First-principles data

ordered Cd0.5Hg0.5S0.5Se0.5 (R3m, #160), (11-20)-oriented surface, 6.5 Å slab
functional: PET-OMat-S (machine-learned potential)
surface energy γ: 0.24 J/m^2

SrSi (Cmcm, #63), (100)-oriented surface, 4.7 Å slab
functional: DFT (LDA)
surface energy γ: 0.98 J/m^2

TiMo2 (P2_1/m, #11), (010)-oriented surface, 6.6 Å slab
functional: EAM (force field)
surface energy γ: 1.89 J/m^2

Ca2N (R-3m, #166), (11-20)-oriented surface, 7.1 Å slab
functional: PET-OMAD-S (machine-learned potential)
surface energy γ: 0.62 J/m^2

ThCr2Si2-type BaRh2As2, (101)-oriented surface, 3.8 Å slab
functional: PET-OMAD-S (machine-learned potential)
surface energy γ: 1.02 J/m^2

β-Si3N4 (P6_3/m, #176), (0001)-oriented surface, 7.3 Å slab
functional: PBE+D3(BJ)
remark: doubtful: it includes the strain energy of another functional's geometry
surface energy γ: 3.08 J/m^2
observed: Si3N4 (phase not stated): mean surface energy = 1.8 J/m² (clean powder)

RuAl2 (I4/mmm, #139), (110)-oriented surface, 17.7 Å slab
functional: WC
remark: doubtful: it includes the strain energy of another functional's geometry
surface energy γ: 1.92 J/m^2

RbAuS (Cmcm, #63), (100)-oriented surface, 16.5 Å slab
functional: PBEsol+D3(BJ)
surface energy γ: 0.51 J/m^2